At the harmonic transition-state theory on RPBE//rev-vdW-DF2 level, the surface reaction Al(CH3)(ads) + H(ads) → Al(ads) + CH4(ads) on Mo(111) shows a lg(k_f/s⁻¹) at 200 °C, site-normalised, unit coverages of 4.8, a lg(k_f/s⁻¹) at 300 °C, site-normalised, unit coverages of 6.3, a lg(k_f/s⁻¹) at 400 °C, site-normalised, unit coverages of 7.3 and a common logarithm of the rate constant of the back reaction in s⁻¹ per site, at 300 °C and unit coverages of 5.5.

According to harmonic transition-state theory on r²SCAN+rVV10//rev-vdW-DF2, the reaction Rh(acac)(cod)* → Rh(cod)* + acac* on Rh(111) precovered with 3.8 NH per nm² (1.57 nm² cell, acac: acetylacetonate, cod: 1,5-cyclooctadiene) (remark: the same calculation in rev-vdW-DF2 missed its lab check on clean surfaces' barriers; DFT didn't follow the whole path; the slab's lower magnetic state isn't used; may be too fast, as any rise to the separated fragments isn't counted) has a decadic logarithm of the forward rate coefficient in s⁻¹ at 200 °C of 9.1, a decadic logarithm of the forward rate coefficient in s⁻¹ at 300 °C of 9.9 and a decadic logarithm of the forward rate coefficient in s⁻¹ at 400 °C of 10.4.

At the harmonic transition-state theory on rev-vdW-DF2 level, Al(CH3)Cl2* → Al(CH3)Cl* + Cl* on Ru(0001) (remark: this method missed its lab check on barriers; a bond is so stretched that an adsorbate may be little more than its pieces; the path may not begin at the reactant's pose; no saddle, as the path falls straight to the products) shows a decadic logarithm of the forward rate coefficient in s⁻¹ at 200 °C of 10.7, a decadic logarithm of the forward rate coefficient in s⁻¹ at 300 °C of 11.0 and a decadic logarithm of the forward rate coefficient in s⁻¹ at 400 °C of 11.2.

According to harmonic transition-state theory on r²SCAN+rVV10//rev-vdW-DF2, the reaction TiCp(NH)* → Ti(NH)* + (Cp)* on N/Ti-terminated TiN(100) (remark: the same calculation in rev-vdW-DF2 missed its lab check on barriers; may include the slab's own magnetism) has a decadic logarithm of the forward rate coefficient in s⁻¹ at 200 °C of -8.2, a decadic logarithm of the forward rate coefficient in s⁻¹ at 300 °C of -4.4, a decadic logarithm of the forward rate coefficient in s⁻¹ at 400 °C of -1.7 and a common logarithm of the rate constant of the back reaction in s⁻¹ per site, at 300 °C and unit coverages of 12.6.

According to harmonic transition-state theory on r²SCAN+rVV10//rev-vdW-DF2, the reaction IrH(PF3)4* → Ir(PF3)4* + H* on Ir(111) (remark: the same calculation in rev-vdW-DF2 missed its lab check on barriers; no saddle, as the path falls straight to the products; further bonds break past the saddle) has a decadic logarithm of the forward rate coefficient in s⁻¹ at 200 °C of 13.0, a decadic logarithm of the forward rate coefficient in s⁻¹ at 300 °C of 12.9, a decadic logarithm of the forward rate coefficient in s⁻¹ at 400 °C of 12.7, a common logarithm of the rate constant of the back reaction in s⁻¹ per site, at 300 °C and unit coverages of -1.8 and a log10 of the reaction probability per gas-surface collision at 300 °C of 0.0.